Simulation summary

We ran DFT-LDA on Sc3CoC4 (Immm, no. 71) (uniaxial strain ε = -3% along [100]) and found that its DOS within ~0.2 eV of EF is 0.403 states/eV per atom, its ΔE vs. the undeformed cell is 8.143 meV per atom and its applied uniaxial stress (σ > 0 for tension) is -8.159 GPa.
We ran vdW-DF-C09 on GaAl2NP2 (P3m1, no. 156) and found that its average volume per atom is 17 Å³ per atom.